DFT results

pyridine adsorbed on bare Pt(111), coverage 0.94 per nm², intact; rev-vdW-DF2; d$_{min}$(C_ads-Pt_surf): 2.17 angstrom